DFT results

Task: estimate the PW6B95-D3(BJ)//ωB97X-D3(BJ) result for the product complex of the gas-phase ligand exchange Cu(iPr-amd) + SiH2I2 → CuI + SiH2IN(C(CH3)(NCH(CH3)2))(CH(CH3)2) (singlet; iPr-amd: N,N'-diisopropylacetamidinate) (remark: not checked against measurements).
Answer: enthalpy relative to the separated reactants at 298 K -280.9 kJ/mol

Q: What does r2SCAN+rVV10 give for the etch step (*O)SiF3 + CF3(g) → *O• + SiF3(CF3)(g) (CF3• breaking the last Si-O back bond, from the Si side; once the site has reacted with 2 HF) on (101)-oriented SiO2 in the alpha-cristobalite phase with 4.9 surface F atoms per nm² (1.63 nm² cell)?
A: The ZPE correction to the activation energy from the adsorbed state is -0.06 eV, the zero-point energy difference, transition state minus isolated reactants is -0.03 eV, the ZPE(adsorbed reactant state) − ZPE(separated reactants) is 0.02 eV and the change in zero-point energy from isolated reactants to isolated products is -0.03 eV.

Task: estimate the RPBE//rev-vdW-DF2 result for the reaction 2 Ni(EtCp)2(g) + 9/2 [AlH(CH3)2]2(g) → Ni2Al3(s) + 6 Al(CH3)3(g) + 4 cyclo[C(CHCH3)CHCHCHCH](g) + 13/2 H2(g) (remark: this method missed its lab check, putting depositions too far uphill).
Answer: E_elec(products) − E_elec(reactants) 1.55 eV, ΔG at 200 °C with each gas at 1 bar -6.11 eV, ΔG at 300 °C with each gas at 1 bar -7.51 eV and ΔG at 400 °C with each gas at 1 bar -8.91 eV

Q: What does RPBE//r2SCAN+rVV10 give for the etch step Cl(g) → Cl (on the site's own Si), with the surface's Ge-Si parted (the first reaction of Cl• near the Si-Si back bond of (*Ge)(*Si)SiCl2; once the site has reacted with 1 Cl2; Ge in place of one of the site's Si neighbours) on Si(100)-(2×1), with one Cl on each dimer atom (1.18 nm² cell) (remark: r2SCAN+rVV10 missed its lab check on barriers; another bond may react more easily; includes the strain of a crowded layer; semilocal DFT tends to lower or remove radicals' barriers; without the halogen atom's spin-orbit coupling)?
A: The transition-state energy relative to the separated reactants is 0.09 eV.

Task: estimate the r2SCAN with a full core hole result for an O atom (neighbours Ga at 1.85 Å (which has 4 O), In at 2.06 Å (5 O), In at 2.13 Å (6 O)) in amorphous InGaZnO4 (a-InGaZnO4) (defect-free, quenched sample 5, 1 eV broadening, energy scale calibrated to ZnO's measured peak) (remark: such values missed their lab check; a learned potential made the glass).
Answer: rising-edge energy at 0.25 Mb in the O K-edge absorption spectrum 531.93 eV, O K-edge XAS centroid (528–548 eV) 538.51 eV, E_peak (O K-edge XAS, peak 1 of 2) 533.7 eV and O K-edge absorption peak energy (2nd of 2 peaks) 537.1 eV

Task: estimate the PBEsol ΔSCF on r2SCAN+rVV10 geometries result for a C atom (bonded to 3 H and Cl) of intact adsorbed CH3Cl on bare Cu(111) surface (coverage 1.14 per nm²) (remark: not checked against measurements).
Answer: ΔBE(C 1s) vs. C bonded to 3 H and Cl in CH3Cl(g) (adsorbate-free surface work function added) -1.93 eV

Q: What does RPBE give for a threefold-coordinated Si atom with one dangling bond and three O neighbours, near the interface between SiO2 and Si(001) (3.1 Å into the amorphous SiO2 from interface 1, total charge 0, reaction: Si• + HCl → Si-Cl + H) (remark: one path at one site in one model; not checked against measurements)?
A: The initial-state energy relative to the isolated neutral dangling bond and gas-phase HCl is 0.21 eV, the transition-state energy relative to the isolated neutral dangling bond and gas-phase HCl is 0.60 eV, the relative energy of the final state (zero: separated neutral dangling bond and HCl gas molecule) is 0.10 eV and the E(separated products) − E(separated reactants) is -0.07 eV.

Q: What does HSE06 give for Mn on Al's site in α-Al2O3 in R-3c (charge -1, spin 5/2, about C3 symmetry, nucleus: Al with 6 O at 1.83 to 2.02 Å, 2.82 Å from the atom with the most spin, mean of 3 alike) (remark: the isotropic part lacks core polarization)?
A: The principal ²⁷Al hyperfine coupling of smallest magnitude is -0.57 MHz, the intermediate-magnitude principal value of the ²⁷Al hyperfine tensor is -0.61 MHz and the principal ²⁷Al hyperfine coupling of largest magnitude is 1.90 MHz.

Q: What does rev-vdW-DF2 give for CC(O)CHCO on Rh(100)?
A: The shortest adsorbate-to-substrate C–Rh bond distance is 1.98 Å, the shortest adsorbate-to-substrate O–Rh bond distance is 2.12 Å, the r_max(C–C), adsorbate-internal bonds is 1.51 Å, the longest C–O bond in the adsorbed species is 1.33 Å and the C–H bond length in the adsorbate is 1.09 Å.

Task: estimate the r²SCAN result for cubic BN (F-43m) with O at 1.56% of the N positions and a dopant density of 1.3 × 10²¹ /cm³ (periodic array of neutral dopants, at the undoped r2SCAN lattice) (remark: not checked against measurements).
Answer: shift of the Fermi level relative to the conduction band edge due to spin-orbit coupling (rigid-band undoped host, same electron count) 0.000 eV

Task: estimate the r²SCAN result for an O atom (bonded to 3 In and 1 Zn; 2.69 Å from the defect) at interstitial H (charge -1; as a hydroxyl; nearest metals Ga at 2.3 Å, Zn at 2.6 Å, In at 2.7 Å, Ga at 2.8 Å and In at 2.8 Å) in amorphous In-Ga-Zn-O (In:Ga:Zn = 3:1:2) (remark: such values missed their lab check; a learned potential made the glass; it may ionize in a larger cell; metals trap two of the electrons, and in HSE06 such forms are almost never as stable as charge +1).
Answer: ¹⁷O C_Q -3.24 MHz and quadrupolar asymmetry parameter ηQ 0.42

Q: What does r2SCAN+rVV10 give for 2,2,6,6-tetramethyl-3,5-heptanedione (enol) adsorbed on hydroxylated anatase TiO2(001), with 4.7 terminal OH per nm² (coverage 0.39 per nm², intact) (remark: the real surface's reconstruction is left out)?
A: The Bader net charge on the adsorbed molecule or its fragments is 0.05 e and the shift in the local vacuum level above the surface upon adsorption is -0.46 eV.

Task: estimate the rev-vdW-DF2 result for subsurface H_i in Mo(100) (1.3 H atoms/nm², most stable site 2.15 to 4.3 Å deep).
Answer: lowest of the three vibrational frequencies of H (host atoms fixed) 1015 cm⁻¹, H vibrational frequency (second highest of three modes, frozen lattice) 1412 cm⁻¹ and vibrational wavenumber of H in the frozen host (highest of its three modes) 1594 cm⁻¹

Q: What does PBEsol give for interstitial Cr in wurtzite AlN in P63mc (charge +3, 3 unpaired electrons)?
A: The smallest eigenvalue of the on-site force-constant matrix of Cr is 18.9 eV/Å², the on-site force constant of Cr along the intermediate principal axis is 23.6 eV/Å² and the on-site force constant of Cr along the stiffest direction is 26.3 eV/Å².

Q: What does r2SCAN-D4/SMD//B3LYP-D4 give for the attack of OH⁻(aq) that breaks the Hf–O bond of Hf(OSiH3)2(OH)-OSiH3 (a cluster representing hafnium silicate) (3 further explicit waters, etchant at 1 mol/L, hydrolysis) (remark: this method missed its lab check; the metal has fewer neighbors than in many solids, so may react far more easily than its film; the metal may hold too few waters; ωB97M-V's barriers on metals are below measured ones; forms with a further bridge, which can be much lower, were left out)?
A: The Gibbs free energy of activation ΔG‡ at 25 °C for the greatest climb from the reactants or any previously reached minimum is 58.8 kJ/mol and the per-bond log10 TST rate (rate in s⁻¹) for 1 M etchant at T = 25 °C is 2.5.

Q: What does r²SCAN give for C on O's site next to W on Hf's site in HfZrO4 in Pc (an ordered alloy, in its lowest form at each charge) (remark: not checked against measurements)?
A: The lowest principal value of the force dipole tensor at defect charge q = 0 (positive when it dilates the crystal) is -3.8 eV, the P2 (q = 0), elastic dipole tensor eigenvalue with P1 ≤ P2 ≤ P3 (positive for expansion) is -0.4 eV and the P1 in the 0 charge state (elastic dipole principal values ordered P1 ≥ P2 ≥ P3, positive for dilatation of the crystal) is 4.2 eV.